DFT results

Crystal; Space group; Functional; Remark; Spin-summed Fermi surface area [Å⁻²]; Mean Fermi velocity v_F [×10⁵ m/s]; Fermi-level DOS per atom [states/(eV atom)]
TiAl3-type HfGa3; -; LAK; not checked against measurements; 20.3; 9.78; 0.229
CsCl-type RuSi; Pm-3m; RPBE; not checked against measurements; 18.1; 11.1; 0.135